formula  space group  functional  remark  heat of formation [eV per atom]  observed
Bi3S3O2  I4/mmm  SCAN+rVV10  doubtful: it includes the strain energy of another functional's geometry  -0.73  -
BeCd2STe2  P63mc  SCAN  doubtful: it includes the strain energy of another functional's geometry  -0.54  -
Au2Cu2InSn  I4mm  MACE-MPA-0 (machine-learned potential)  -  -0.10  -
In3GaN3Sb  Pmm2  hybrid DFT (HSE06)  -  0.16  -
Pb3W2N6  I4/mmm  hybrid DFT (HSE06)  -  0.27  -
Ta2CuAl  I4/mmm  DFT (PBEsol)  -  -0.09  -
W2CuNi  P4/mmm  TM  -  0.26  -
Ca3Cd2As4  C2/m  DFT (PBEsol)  -  -0.80  -
Lu4O4H3F  Pm  SevenNet-l3i5 (machine-learned potential)  -  -2.71  -
BaYAuTe3  Cmcm  MACE-MPA-0 (machine-learned potential)  -  -1.27  -
Sc3GaAlN5  R3m  DFT (r2SCAN)  -  -1.49  -
Sr2AuO2Cl  R-3m  DFT (r2SCAN)  -  -2.34  -
TaBS  R-3m  SevenNet-0 (machine-learned potential)  doubtful: it includes the strain energy of another functional's geometry  -0.86  -
NaYAs2O7  C2  optB88-vdW  doubtful: it includes the strain energy of another functional's geometry  -2.15  -
TiWNbC3  P3m1  SevenNet-l3i5 (machine-learned potential)  -  -0.48  -
Sr2Cu3AgTe4  C222  DFT (PBEsol)  -  -0.61  -
InGa2Al3Sb6  P3m1  DFT (r2SCAN)  -  -0.24  -
Ti2Mo2GeSi  P4mm  OFR2  doubtful: it includes the strain energy of another functional's geometry  -0.45  -
Sc3As2  R-3m  r²SCAN+rVV10  -  -1.02  -
YCuIn  P-62m  TM  -  -0.47  -
YFe2GeSi  I4mm  DFT (PBEsol)  -  -0.65  -
RbAgBr2  R-3m  DFT (r2SCAN)  -  -1.27  -
PN2F5  Immm  HSE06+D3(BJ)  -  -1.95  -
Cs3Rb2LiSb2  R-3m  N12  doubtful: it includes the strain energy of another functional's geometry  -0.25  -
WRuRhPt  Pmmm  DFT (r2SCAN)  -  -0.19  -
Zr2WN3  Immm  DFT (PBEsol)  -  -1.30  -
ordered GaP0.5Sb0.5  C2/m  SOGGA11  -  -0.11  -
B5N3P2  Imm2  DFT (PBEsol)  -  -0.61  -
Ti2Pt2Ni2InAl  P-4m2  DFT (LDA)  doubtful: it includes the strain energy of another functional's geometry  -0.69  -
Cs2AgAuTiS4  C222  PET-MAD-S 1.6 (machine-learned potential)  -  -1.16  -
Ti2PtPd  Cmmm  r²SCAN+rVV10  -  -0.76  -
Nb2C  Pnnm  DFT (r2SCAN)  -  -0.62  Nb2C (α, orthorhombic): formation enthalpy -186.3 kJ/mol